Computed values

Formula  System  Method  Remark  Result
scission of surface-bound MoO2(CH3)Cl into surface-bound MoO2Cl and CH3 on Mo(110)  -  harmonic transition-state theory on rev-vdW-DF2  this method missed its lab check on barriers; the barrier may be too low, as DFT didn't follow the whole path  log10 of the forward rate constant in s⁻¹ (200 °C) 9.9; log10 of the forward rate constant in s⁻¹ (300 °C) 10.4; log10 of the forward rate constant in s⁻¹ (400 °C) 10.8; log10 of the backward rate constant in s⁻¹ (300 °C, per site at unit coverages) 6.6
reaction Ru(C2H5)Cp(CO)2* → Ru(C2H4)Cp(CO)2* + H* on Ru(0001) precovered with 5.0 C2H5 per nm²  A = 1.59 nm²  harmonic transition-state theory on optB88-vdW//rev-vdW-DF2  the same calculation in rev-vdW-DF2 missed its lab check on clean surfaces' barriers; the layer rearranges into a higher form than its reference, and a lower one may exist; the search may have missed a lower arrangement of the layer; may be too fast, as any rise to the separated fragments isn't counted  log10 of the forward rate constant in s⁻¹ (200 °C) 1.5; log10 of the forward rate constant in s⁻¹ (300 °C) 3.5; log10 of the forward rate constant in s⁻¹ (400 °C) 5.0; log10 of the reaction probability per collision from the gas (300 °C, if the layer doesn't block it) -5.9
CF2(a) → CF(a) + F(a) on the Rh(211) facet  -  harmonic transition-state theory on RPBE//rev-vdW-DF2  -  log10 of the forward rate constant in s⁻¹ (200 °C) 3.6; log10 of the forward rate constant in s⁻¹ (300 °C) 5.2; log10 of the forward rate constant in s⁻¹ (400 °C) 6.4; log10 of the backward rate constant in s⁻¹ (300 °C, per site at unit coverages) -1.5
cleavage of a bond to H in SiHN(C(CH3)(NCH3))(CH3)* forming SiN(C(CH3)(NCH3))(CH3)* and H* on copper (111)  -  harmonic transition-state theory on rev-vdW-DF2  this method missed its lab check on barriers  log10 of the forward rate constant in s⁻¹ (200 °C) 9.2; log10 of the forward rate constant in s⁻¹ (300 °C) 9.9; log10 of the forward rate constant in s⁻¹ (400 °C) 10.4; log10 of the backward rate constant in s⁻¹ (300 °C, per site at unit coverages) 9.7
cyclo[CCH2CH2CHCCHCH2CH]* + O* → cyclo[CCCH2CH2CCHCH2CH]* + OH* on Ir(111)  -  harmonic transition-state theory on rev-vdW-DF2  this method missed its lab check on barriers  log10 of the forward rate constant in s⁻¹ (200 °C, per site at unit coverages) 0.5; log10 of the forward rate constant in s⁻¹ (300 °C, per site at unit coverages) 2.8; log10 of the forward rate constant in s⁻¹ (400 °C, per site at unit coverages) 4.4; log10 of the backward rate constant in s⁻¹ (300 °C, per site at unit coverages) 2.2
reaction Ti(CH2)(CH3)Cp2* → Ti(CH3)Cp2* + CH2* on Si-terminated C54-TiSi2(111)  -  harmonic transition-state theory on RPBE//rev-vdW-DF2  -  log10 of the forward rate constant in s⁻¹ (200 °C) 4.1; log10 of the forward rate constant in s⁻¹ (300 °C) 5.6; log10 of the forward rate constant in s⁻¹ (400 °C) 6.6; log10 of the backward rate constant in s⁻¹ (300 °C, per site at unit coverages) 7.2